Simulation summary

[DFT-r2SCAN] In1 O6 Y3 (#206): shear modulus of elasticity = 60 GPa, Young's modulus = 159 GPa
[r2SCAN+rVV10] Hf2Se3S3 (Pm): shear modulus of elasticity = 23 GPa, Young's modulus = 58 GPa
[r2SCAN+D4] arsenic triselenide (#166): shear modulus of elasticity = 24 GPa, Young's modulus = 60 GPa; vs experimental value: As2Se3 (amorphous): shear modulus 8 GPa, Young's modulus 17.39 GPa
[r2SCAN+rVV10] cubic pyrochlore calcium pyroniobate: shear modulus of elasticity = 102 GPa, Young's modulus = 251 GPa
[DFT-r2SCAN] Cd1 O1 Zr3 (#63): shear modulus of elasticity = 70 GPa, Young's modulus = 178 GPa
[DFT-r2SCAN] Fe1 Ga1 Mn4 (#65): shear modulus of elasticity = 68 GPa, Young's modulus = 169 GPa
[DFT-r2SCAN] LaPd3O4 (Pm-3n): shear modulus of elasticity = 44 GPa, Young's modulus = 121 GPa
[r2SCAN+rVV10] Re3Ni (Pmmn): shear modulus of elasticity = 176 GPa, Young's modulus = 455 GPa
[DFT-r2SCAN] KSrBi2 (P4/mmm): shear modulus of elasticity = 8 GPa, Young's modulus = 22 GPa
[r2SCAN+U] Cr2 Li4 O16 Ti3 V3 (#8): shear modulus of elasticity = 79 GPa, Young's modulus = 202 GPa
[DFT-r2SCAN] O13 Ti8 (#2): shear modulus of elasticity = 76 GPa, Young's modulus = 203 GPa
[DFT-r2SCAN] Al2 Ca1 Se4 (#66): shear modulus of elasticity = 21 GPa, Young's modulus = 53 GPa